DFT results

compound  space group  method  result
monoclinic LiSr2MgSn2(011) surface  P2_1/c, no. 14  RPBE  adsorption energy of H by RPBE -0.35 eV; adsorption energy of S by RPBE -2.10 eV; adsorption energy of H less that of S by RPBE 1.75 eV
hexagonal Nb3AlC2(10-10) surface  P6_3/mmc, no. 194  RPBE  adsorption energy of H by RPBE -0.492 eV
cubic PaTc2Al(110) surface  Fm-3m, no. 225  RPBE  adsorption energy of H by RPBE -0.56 eV; adsorption energy of S by RPBE -2.18 eV; adsorption energy of H less that of S by RPBE 1.62 eV
tetragonal dicobalt boride(211) surface  I4/mcm, no. 140  RPBE  adsorption energy of H by RPBE -0.46 eV; adsorption energy of S by RPBE -1.865 eV; adsorption energy of H less that of S by RPBE 1.41 eV